## trigonal CdCu2O4Sn (P-3m1), (0001) in-plane biaxial strain of +0.75%
PBEsol results
spin polarisation near the Fermi level: -36.13 %
largest spin moment on one atom: 0.177 μB
energy relative to the unstrained cell: 0.452 meV/atom
mean in-plane stress, positive in tension: 0.872 GPa

## tetragonal La2O6RuV (P4/mmm), at 2.5 gigapascals
WC results
spin polarisation near the Fermi level: 62.50 %

## tetragonal Cu2MgNd2 (P4/mbm), (001) in-plane biaxial strain of -0.8%
PBEsol results
spin polarisation near the Fermi level: 82.64 %
largest spin moment on one atom: 3.163 μB
mean in-plane stress, positive in tension: -0.349 GPa

## tetragonal GaLa2O6Ti (P4/mmm)
PBE results
remark: doubtful
spin polarisation near the Fermi level: 56.56 %

## PtCrO2 (R-3m)
PBEsol results
remark: not the ground state
spin polarisation near the Fermi level: -0.58 %
largest spin moment on one atom: 2.765 μB

## trigonal MnReSb2Yb (P3m1), under uniaxial strain of -1.5% in the [0001] direction
PBE results
remark: 4f moments left out
spin polarisation near the Fermi level: 45.15 %
largest spin moment on one atom: 2.720 μB
energy relative to the unstrained cell: 0.783 meV/atom
uniaxial stress, positive in tension: -0.548 GPa

## cubic perovskite barium ruthenate
PBE results
spin polarisation near the Fermi level: 0.16 %

## BaSrRu2O6 (Imm2), +1% biaxial strain in the (001) plane
LDA results
spin polarisation near the Fermi level: 2.09 %
largest spin moment on one atom: 0.655 μB
energy relative to the unstrained cell: 2.028 meV/atom
mean in-plane stress, positive in tension: 2.939 GPa

## brucite-type CoH2O2, (0001) in-plane biaxial strain of -1.5%
LDA+U results
spin polarisation near the Fermi level: -100 %
largest spin moment on one atom: 2.653 μB

## rhombohedral Co2Fe2Ni (R3m), +1.5% strain along the [11-20] axis, no transverse cell relaxation
PBEsol results
spin polarisation near the Fermi level: -46.81 %
largest spin moment on one atom: 2.443 μB
energy relative to the unstrained cell: 1.964 meV/atom
uniaxial stress, positive in tension: 4.669 GPa

## tetragonal CrMoS6 (P4/mmm), at 4 gigapascals
PBEsol results
spin polarisation near the Fermi level: 21.81 %
largest spin moment on one atom: 0.669 μB

## ScBi2FeO6 (C2/m), on the lattice of RuBi2FeO6
PBEsol results
spin polarisation near the Fermi level: -72.09 %
largest spin moment on one atom: 2.042 μB